Computed values

formula; system; theory; remark; result
interstitial H near the interface of Si3N4 with GaN of either polarity; a-Si3N4 on N-face GaN(000-1), interface 2, 0.9 Å into the Si3N4, q = +1: bonded to 1 N, q = -1: bonded to 1 Si; r²SCAN; "one site in one model; the same calculation in HSE06 missed its lab check"; disproportionation energy U_eff for 2 D^q → D^(q+1) + D^(q−1), q = 0 -3.42 eV
single silicon vacancy near the boundary between SiO2 and (001) Si0.75Ge0.25 epitaxially strained to Si; 2.0 Å from the interface 2 plane, in Si0.75Ge0.25, coordinated to 4 Si; HSE; "one site in one model; a nearby site is lower; a lower state of another sort isn't counted; the defect moves or rebonds away from this site; includes a wider rearrangement of the stack; the carrier is trapped on other atoms nearby; not converged with the cell's size; this method missed its lab check"; "disproportionation energy U_eff for 2 D^q → D^(q+1) + D^(q−1), q = +1 -1.15 eV; disproportionation energy U_eff for 2 D^q → D^(q+1) + D^(q−1), q = 0 2.56 eV"
interstitial H near the interface of pseudomorphic Si0.75Ge0.25 on Si(001); 1.3 Å into the Si0.75Ge0.25 from interface 1, bonded to 2 Si at charge +1, bonded to 1 Si at charge -1; TASK; "one site in one model; its depth differs with its charge; the same calculation in HSE06 missed its lab check"; disproportionation energy U_eff for 2 D^q → D^(q+1) + D^(q−1), q = 0 -0.22 eV
C_i near the SiO2/4H-SiC interface, polar (0001) and (000-1) faces; depth 0.5 Å in 4H-SiC, interface 1, (0001) Si-face 4H-SiC against SiO2, 2 C + 1 Si coordinated (charge +2), 1 C + 3 Si coordinated (charge -2); HSE; "one site in one model; a lower state of another sort isn't counted; its depth differs with its charge; this method missed its lab check"; disproportionation energy U_eff for 2 D^q → D^(q+1) + D^(q−1), q = -1 0.85 eV
nitrogen-on-oxygen substitutional defect in InGaZnO4 (amorphous, low density, 4.75 g/cm³); on O site, pre-defect bond distances to Ga/In/In = 1.84/2.04/2.11 Å; DD-PBE0; "a learned potential made the glass; not checked against measurements, and a related check on crystals missed; a single hole may be bound too weakly; one site in one model"; effective U of the defect 1.02 eV
interstitial O in amorphous In-Ga-Zn oxide (In:Ga:Zn = 3:1:1); at a site where it rests at charge 0 as a peroxide ion, with O bonded to In at 2.23 Å, In at 2.26 Å, and O bonded to In at 2.08 Å, Ga at 2.14 Å; HSE; "a learned potential made the glass; not checked against measurements, and a related check on crystals missed; a single hole may be bound too weakly; one site in one model"; effective U of the defect -1.07 eV
substitutional N at the O site in a-InGaZnO with In:Ga:Zn = 3:2:1; 3-fold O site, pre-defect distances 1.86/1.95 Å to Ga and 2.15 Å to In; r²SCAN; "a learned potential made the glass; not checked against measurements, and a related check on crystals missed; a single hole may be bound too weakly; one site in one model"; effective U of the defect 0.35 eV
substitutional N on the O site in amorphous In-Ga-O (In:Ga = 2:1); host O site with Ga/In/In/Ga neighbours originally at 1.85/2.17/2.18/2.23 Å; HSE06 (relaxed in HSE06); "a learned potential made the glass; not checked against measurements, and a related check on crystals missed; one site in one model"; effective U of the defect -0.31 eV
amorphous gallium zinc oxide (Ga:Zn = 1:2 in atomic ratio) with interstitial oxygen; at a site where it rests at charge 0 as a peroxide ion, with O bonded to Zn at 1.97 Å, Ga at 2.21 Å, Zn at 2.24 Å, and O bonded to Zn at 1.93 Å, Zn at 2.00 Å; HISS; "a learned potential made the glass; not checked against measurements, and a related check on crystals missed; a single hole may be bound too weakly; one site in one model; includes a lasting rearrangement of the glass"; effective U of the defect -0.75 eV
peroxide defect formed by hole self-trapping (charge state +2) in amorphous In-Ga-Zn-O (In:Ga:Zn = 1:1:2); on atoms within a few angstroms of one oxygen site at the valence band top, originally bonded to zinc atoms at 1.88, 1.90 and 1.91 Å; r²SCAN; "a learned potential made the glass; not checked against measurements, and a related check on crystals missed; a single hole may be bound too weakly; one site in one model; includes a lasting rearrangement of the glass; the holes would rather be in the valence band"; effective U of the defect 0.30 eV
oxygen interstitial defect in amorphous In-Ga-Zn oxide of metal composition In:Ga:Zn = 2:1:1; site forming a peroxide in charge state 0, one O bonded to Ga (2.09 Å) and In (2.29 Å), the other to two In (2.18 and 2.19 Å); DD-PBE0; "a learned potential made the glass; not checked against measurements, and a related check on crystals missed; a single hole may be bound too weakly; one site in one model"; effective U of the defect -0.58 eV
model 4 of the SiO2/Si(001) interface; Si dangling bond (backed by three Si, a model of the Pb1 centre) near the interface, 0.8 Å from interface 2 on the Si side; HISS; "one site in one model; the same calculation in HSE06 failed its lab check"; disproportionation energy U_eff for 2 D^q → D^(q+1) + D^(q−1), q = 0 1.35 eV